As1 Er1 Se1 (Pnma) by r²SCAN → bulk modulus 83 GPa
Ga1 Hf2 Ru3 (P4/mmm) by r²SCAN → states at the Fermi level 0.34 per eV per atom